Computed values

[GAM] ScNiSn(100) slab (space group Pnma), 9.9 Å thick (remark: doubtful: it includes the strain energy of another functional's geometry): surface energy σ = 1.61 J/m^2